Simulation summary

At the r²SCAN+rVV10 level, the band of the antisymmetric N-C stretch of CH3 bonded to N (3 modes per cell) at the reacting site after the step La-O-H* + Hf(NMe2)4 → La-O-Hf(NMe2)3* + HNMe2 (earlier: LaCp3 binds at O-H and loses Cp as CpH, then H2O replaces the grafted group's Cp with OH, releasing CpH (twice)) on Q³ α-cristobalite SiO2(101) surface (4.9 SiOH nm⁻²) (cell area 1.6 nm²) (remark: other bonds also changed, which the equation doesn't show; the product may have lower forms) shows a mean length of the stretching bonds of 1.451 Å and a Cartesian force constant between the bond's two atoms (along the bond) of 20.3 eV/Å². According to RPBE, one Cr adatom at the A step of Co(0001), the step with a square microfacet (remark: the same calculation in r2SCAN+rVV10 missed its lab check on metal adatoms; functionals disagree on its spin) has an adsorption energy at the step's foot, from the free atom (negative if bound) of -3.062 eV.